Computed values

crystal	symmetry	case	theory	remark	net magnetization [Bohr magnetons per atom]	experiment
MnNi3Ga2	P-3m1	-	HSE06 hybrid DFT	-	1.01	-
L12 VPd3	-	+2.4% (111) biaxial strain, out-of-plane dimension fixed	HSE06 hybrid DFT	not the ground state	0.47	-
triclinic Cs2PuBr3Cl3	#1	-	TM	-	0.44	-
trigonal Mg2EuAs2	#164	-	r2SCAN meta-GGA	-	1.40	-
K2CoF2Br2	C2/m	-	optB88-vdW	-	0.43	-
VMoTaO6	P42nm	-	HSE06 hybrid DFT	not the ground state	0.44	-
VPb2I6	C2/m	-	rVV10	-	0.33	-
L12 PtNi3	Pm-3m	-	HSE06 hybrid DFT	-	0.72	saturation moment per atom 0.38 μB (Cu3Au type (L1_2), ordered, annealed, ordered; extrapolated to 0 K)
VPd2Pt	P4/mmm	-	revTPSS	-	0.30	-
monoclinic CoPt2	#12	-	r2SCAN meta-GGA	-	0.92	-
orthorhombic TiFe2Co2Au	#44	-1% (001) biaxial strain	rev-vdW-DF2	doubtful	1.05	-
D022-Mn3Ga	I4/mmm	-2% uniaxial strain along [001]	DFT-LDA	-	0.45	unstrained Mn3Ga (D0_22, I4/mmm): saturation moment per atom 0.1 μB
trigonal CrZrAs2	#164	-	DFT-LDA	-	0.00	-
trigonal VWSe3Te	#156	keeping the NbWSe3Te lattice	PBEsol+SOC	-	0.14	-
rhombohedral TaIrCoAl	#160	-3% (110) biaxial strain	r2SCAN meta-GGA	-	0.00	-
orthorhombic YMoO3	#62	+1.2% [001] uniaxial strain	r2SCAN meta-GGA	not the ground state	0.60	-